DFT results

Calculations on BrFePRb (Cc, no. 9) (uniaxial strain ε = +1% along [001]) with DFT (r2SCAN) (remark: doubtful) yield an electronic DOS in a window of about ±0.2 eV centered on the Fermi energy of 0.545 states/eV per atom.

With DFT-PBE, we obtain for the manganese bismuth tin oxide MnBi2SnO6 (Cm, no. 8) an electronic DOS in a window of about ±0.2 eV centered on the Fermi energy of 0.103 states/eV per atom, a spin polarisation near the Fermi level of 16.96 % and a highest spin magnetic moment among all atomic sites of 3.776 μ_B.

Calculations on the Li-Nd-In compound Li2NdIn (Fm-3m, no. 225) with DFT-PBEsol (remark: not the ground state; doubtful: the average over energy may be far from the value at the Fermi level itself, and can even change the other way) yield an electronic DOS in a window of about ±0.2 eV centered on the Fermi energy of 4.699 states/eV per atom, a Fermi velocity averaged over the Fermi surface of 0.356 10⁵ m/s and a spin polarisation near the Fermi level of 89.36 %.

Calculations on AsSiTa (P4/nmm, no. 129) with DFT-PBEsol yield an electronic DOS in a window of about ±0.2 eV centered on the Fermi energy of 0.243 states/eV per atom.